Computed values

rev-vdW-DF2 predicts that tungsten dioxydichloride in #26 (remark: has imaginary modes) has a minimum Cl-O distance of 2.909 Å, a minimum Cl-W distance of 2.308 Å, a shortest O-O interatomic distance of 2.699 Å and a minimum O-W distance of 1.769 Å.
HSE06 hybrid DFT predicts that Mn<sub>Al</sub> in corundum (aluminium oxide) (most favourable atomic arrangement for each defect charge) (remark: not checked against measurements) has a trap level E<sub>t</sub> − E<sub>v</sub> (0/-1) of 3.88 eV, a pressure coefficient of the energy separation from the VBM up to the (0/-1) level of 26 meV/GPa and a pressure dependence of the (0/-1) level depth below E<sub>C</sub>, d(E<sub>C</sub> − E<sub>T</sub>)/dP of 25 meV/GPa.
r2SCAN meta-GGA gives the fcc Ir(111) / 2 atomic planes of hcp Ru(0001) / fcc Ir(111) junction (listed from the bottom up, strained by up to 0.4%, close-packed rows parallel, the two leads aligned) (remark: this method missed its lab check; an idealized interface) a work of adhesion W<sub>ad</sub> at the Ru/upper Ir interface of 5.53 J m-2.
HSE06 on r²SCAN geometries gives an O atom (bonded to 2 Ga and 1 Zn; 3.14 Å from the defect) at an O vacancy holding one H (charge +1; as H on metal; the missing O was bonded to 2 In and 2 Zn; nearest metals Zn at 2.0 Å, Zn at 2.0 Å, In at 2.1 Å, Zn at 3.2 Å and Ga at 3.3 Å) in a-InGaZnO<sub>4</sub> cooled at a rate of 270 × 10¹² K/s (remark: such values missed their lab check; a learned potential made the glass; includes a lasting rearrangement of the glass) a nuclear quadrupole coupling constant C_Q of ¹⁷O of 5.69 MHz.